First-principles data

crystal & space group & system & measured & functional & result \\
\hline
AgInZrTe$_4$ & P1 & - & - & r2SCAN+rVV10 & density 5.79 g/cm³; energy above competing phases 51 meV/atom; cohesive energy 3.70 eV/atom; states at Fermi level 0.03 per eV per atom \\
Sc$_3$CrC$_4$ & P6$_3$/mmc & - & - & DFT-r2SCAN & density 4.17 g/cm³; energy above competing phases 140 meV/atom; cohesive energy 6.16 eV/atom; states at Fermi level 0.41 per eV per atom \\
Nb4C3N & R-3m & - & - & DFT-r2SCAN & density 7.89 g/cm³; energy above competing phases 19 meV/atom; cohesive energy 7.47 eV/atom; states at Fermi level 0.27 per eV per atom \\
PbSn$_6$GeS$_8$ & R3 & treated as non-magnetic & - & r2SCAN+rVV10 & density 4.99 g/cm³; cohesive energy 3.74 eV/atom \\
MnCo$_3$NiAl$_4$ & Cmmm & - & - & DFT-r2SCAN & density 6.25 g/cm³; energy above competing phases 37 meV/atom; cohesive energy 4.53 eV/atom; states at Fermi level 0.29 per eV per atom \\
Ti$_4$Ru$_3$Cu$_3$ & P2$_1$/m & - & - & DFT-r2SCAN & density 8.31 g/cm³; energy above competing phases 12 meV/atom; cohesive energy 5.46 eV/atom; states at Fermi level 0.31 per eV per atom \\
LiCaP & P6$_3$/mmc & - & - & DFT-r2SCAN & density 2.24 g/cm³; energy above competing phases 27 meV/atom; cohesive energy 3.53 eV/atom \\
Au2IrWSe6 & P-1 & - & - & r2SCAN+rVV10 & density 8.97 g/cm³; energy above competing phases 56 meV/atom; cohesive energy 4.29 eV/atom \\
ZrTi$_3$Mo$_2$Fe$_{12}$ & P$\bar{6}$2m & - & - & DFT-r2SCAN & density 7.50 g/cm³; energy above competing phases 80 meV/atom; cohesive energy 4.90 eV/atom; states at Fermi level 0.67 per eV per atom \\
CdZn$_2$CrN$_4$ & I$\bar{4}$ & - & - & DFT-r2SCAN & density 5.99 g/cm³; energy above competing phases 138 meV/atom; cohesive energy 3.45 eV/atom \\
Zr$_2$O$_4$(CO$_2$) & P$\bar{1}$ & - & - & r2SCAN+rVV10 & density 4.41 g/cm³; energy above competing phases 45 meV/atom; cohesive energy 7.04 eV/atom \\
Cd$_6$BeCoCr$_{16}$S$_{32}$ & Pmm2 & - & - & DFT-r2SCAN & density 4.11 g/cm³; energy above competing phases 8 meV/atom; cohesive energy 3.96 eV/atom \\
Ru$_2$WO$_6$ & C2/m & - & - & DFT-r2SCAN & density 8.54 g/cm³; energy above competing phases 72 meV/atom; cohesive energy 5.73 eV/atom; states at Fermi level 0.40 per eV per atom \\
Ca$_2$Ge$_2$O$_6$(O$_2$) & P$\bar{1}$ & - & - & DFT-r2SCAN & density 3.61 g/cm³; cohesive energy 4.94 eV/atom \\
Mg$_2$Cr$_5$C$_3$ & Pm & - & - & DFT-r2SCAN & density 4.67 g/cm³; energy above competing phases 81 meV/atom; cohesive energy 4.29 eV/atom; states at Fermi level 0.43 per eV per atom \\
Ag$_2$O$_3$ & Fdd2 & - & density 7.084 g/cm³ & DFT-r2SCAN & density 7.00 g/cm³; energy above competing phases 82 meV/atom; cohesive energy 2.88 eV/atom \\